Simulation summary

Compound  System  Functional  Remark  C_Q(¹⁷O) [MHz]
amorphous InGaZnO4 of low density (5.53 g/cm³)  O atom (bonded to 1 In and 3 Zn at 1.99 to 2.15 Å), defect-free, quenched sample 5  HSE06 on r2SCAN geometries  such values missed their lab check; a learned potential made the glass  -2.73